Calculated properties

At the RPBE//rev-vdW-DF2 level, the reaction BHCl* → BCl* + H* on Rh(100) (remark: not checked against measurements) shows a ΔEr (each adsorbed species calculated separately) of -1.08 eV. According to LAK on r2SCAN geometries, a Ga atom (bonded to 6 O; 3.65 Å from the defect) at interstitial H (charge -1; as H on metal; nearest metals Ga at 1.7 Å, In at 2.3 Å, Ga at 2.9 Å, Ga at 3.2 Å and In at 3.3 Å) in non-crystalline In-Ga oxide of metal composition In:Ga = 3:1 (remark: such values missed their lab check; a learned potential made the glass; usually not the lowest form at this charge) has a ⁷¹Ga C_Q of 12.6 MHz. At the LAK on r2SCAN geometries level, BP:Be (F-43m, N_Be = 6.7×10²⁰ cm⁻³, 1.56% of B sites) (periodically doped with neutral impurities, r2SCAN cell parameters from before doping, excluding SOC) (remark: the same calculation in HSE06 missed its lab check) shows a calculated doped-minus-undoped band gap difference using the host-like band edges of -0.069 eV. At the ωB97M-V/C-PCM//B3LYP-D4 level, the aqueous cleavage of the Si-O bond of Si(OH)2F-OSiH3 (a cluster model of SiO2) by HF (6 further explicit waters, etchant at 1 mol/L, associative path) (remark: this method missed its lab check) shows an activation free energy at 25 °C (largest rise from the reactants or any earlier minimum) of 45.6 kJ mol⁻¹ and a log10 k (Eyring, per bond, k in s⁻¹, 25 °C, 1 M etchant) of 4.8. At the r2SCAN with HSE06 band edges level, the Ir_Ge defect in rutile GeO2 (remark: spin-orbit coupling matters here, and is left out; less sure for a partly filled d or f shell; the host's gap may be too narrow) shows an ε(+1/+2) − Ev of 0.41 eV, an Ec − ε(+1/+2) of 3.35 eV, an ε(0/+1) − Ev of 1.71 eV, an Ec − ε(0/+1) of 2.05 eV, an ε(-1/0) − Ev of 3.07 eV and an Ec − ε(-1/0) of 0.68 eV. According to RPBE, hafnium diffusion along the coincidence-site-lattice interface between copper (111) and titanium-terminated TiN(111) (4:3 supercell match, relative rotation 30°, with the strain (-2.4% and -2.4%) applied to TiN) (remark: the same calculation in r2SCAN missed its lab check; an idealized interface) has a Hf–V pair migration energy along [-101] (Cu sites) of 0.69 eV and a Hf–V pair migration energy along [1-21] (Cu sites) of 0.69 eV. At the r2SCAN ΔSCF on r2SCAN+rVV10 geometries level, a Br atom (bonded to Si of the surface; one of 2 alike) of reacted Br2 (split into 2 × Br (on Si)) on OH- and H-passivated Si(100)-2×1 (one of each per dimer, OH lining one side of the row and H the other) (surface coverage 0.85 nm⁻²) (remark: its lab check passed, but had no case like this; the surface is metastable, as it has a lower form; other products may be lower) shows an EB(Br 3d5/2) (adsorbate-free surface E_vac = 0, calibrated to one experimental line) of 73.98 eV. At the RPBE//r2SCAN+rVV10 level, the reaction Hf* + 4 Cl* + NH3(g) → Hf vacancy + HfCl3(NH2)(g) + HCl(g) at a top Hf atom (originally bonded to 4 O and 3 Cl) on chlorinated (-111)-oriented slab of monoclinic HfO2 with 9.2 × 10¹⁴ chlorine atoms per cm² (periodic surface cell, 1.31 nm² in area) (remark: r2SCAN+rVV10 missed its lab check on which materials etch; includes the strain of a crowded layer; may include a rearrangement of the surface) shows a net reaction energy per atom removed of -1.54 eV.